formula & system & theory & remark & core-level Hf 4f7/2 binding-energy shift (relative to the substrate's own line) [eV] \\
\hline
hydroxylated (-111) surface of monoclinic HfO2 (2.3 terminal OH/nm², 2.3 bridging OH/nm², 2.3 H2O/nm²) & surface Hf atom (bonded to 6 O, and to O of the adsorbate; 2.0 Å below the adsorbate-free surface's top heavy atom) beside intact adsorbed iPrOH, at a coverage of 0.76/nm² & PBEsol ΔSCF on r2SCAN+rVV10 geometries & its lab check passed, but had no case like this; less sure for a transition metal in a compound & 0.26 \\